formula  space group  case  method  remark  result  lab value
BaTiO3  Amm2  In substituting for Ti, 1 in 8  vdW-DF-C09  -  computed widest gap near the Fermi level 2.544 eV; computed gap between filled and empty levels 0.000 eV  undoped BaTiO3 (P4mm): band gap 3.05 eV (approximate value)
NaLi$_5$Te$_2$F$_2$  I4/mmm, no. 139  -  r2SCAN  -  volume 15.7 Å³ per atom  -
TiNbVIr  F-43m  (110) surface, 13.1 Å film  r2SCAN  -  work function 4.42 eV  -
Ir$_{12}$Co$_2$Ru  I4/m, no. 87  -  BEEF-vdW  -  density of states within about 0.4 eV of the Fermi level 1.078 states/eV per atom; spin polarisation near the Fermi level -4.01 %; largest spin moment on one atom 1.404 μB  -
orthorhombic ScSnGe2  No. 63  -  LDA  doubtful: it includes the strain energy of another functional's geometry  energy of mixing from ScGe3 and ScSn3 in the P63/mmc structure 15.96 meV/atom  -
Heusler Rh$_2$CuSn  Fm$\bar{3}$m, no. 225  substitutional Ru on the Rh site (Ru$_{Rh}$), substitution level 1/16  PBEsol  -  density of states within about 0.4 eV of the Fermi level 0.580 states/eV per atom  -
Ag$_4$Sn$_2$Se$_5$  C2/m, no. 12  substitutional Bi on the Sn site (Bi$_{Sn}$), substitution level 1/6  r2SCAN-L  -  density of states within about 0.4 eV of the Fermi level 0.439 states/eV per atom  -
RuCo$_5$Cu$_2$  P$\bar{6}$m2, no. 187  -  PBEsol  -  density of states within about 0.4 eV of the Fermi level 1.013 states/eV per atom; spin polarisation near the Fermi level -34.29 %; largest spin moment on one atom 1.631 μB  -
Ta2PtAl3  R-3m  neutral Pt-on-Al antisite, 24-atom cell  r2SCAN  -  mean outward shift of the defect site's first shell of neighbours 0.007 Å; largest shift of a host atom 0.104 Å  -
Nb2MoCo  Fm-3m  Zr substituting for Nb, 1 in 16  PBEsol  -  substitution energy -0.22 eV  -
Hf$_3$Ta$_4$C$_7$  C2/m, no. 12  neutral Ta-site vacancy (V$_{Ta}$) (site 2 of 2), cell size N$_{atoms}$ = 42  r2SCAN  -  mean outward shift of the defect site's first shell of neighbours 0.050 Å; largest shift of a host atom 0.115 Å  -
Cs$_4$IrS$_4$  C2/m, no. 12  -  HSE06  not the ground state; doubtful: it includes the strain energy of another functional's geometry  formation energy -0.82 eV per atom  -
Sc2BiS  R-3m  (11-20) surface, 7.6 Å film  HSE06  -  work function 3.75 eV  -
Ca$_2$PdNi$_3$As$_4$  P$\bar{4}$m2, no. 115  -  BEEF-vdW  -  density of states within about 0.4 eV of the Fermi level 0.551 states/eV per atom  -
Mg$_3$HgTe$_2$Se$_2$  Cmm2, no. 35  -  r2SCAN  doubtful  hole mass (harmonic mean over directions) 0.342 m_e  -
MgZr$_3$N$_4$(100) surface  I4/mmm, no. 139  film 4.5 angstroms in thickness  r2SCAN  -  work function 1.88 eV  -